First-principles data

gas-phase dissociation Ru(NMe2)3 → Ru(NMe2)2 + NMe2
functional: B2GP-PLYP-D3(BJ)//ωB97X-D3(BJ)
remark: not checked against measurements
bond cleavage energy at 0 K: 3.18 eV